DFT results

Calculations on amorphous Al42La36Hf11Ti11 oxide with DFT-r2SCAN (remark: a learned potential made the glass) yield a static dielectric constant of 17.2.

Calculations on amorphous La38Hf27Al20Ti15 oxide with DFT-r2SCAN (remark: a learned potential made the glass) yield a static dielectric constant of 22.6.